Formula; Case; Method; Density of states within about 0.2 eV of the Fermi level [states/eV per atom]
molybdenum monophosphide; (10-10) surface slab, with a thickness of about 14 Å; BLYP; 0.524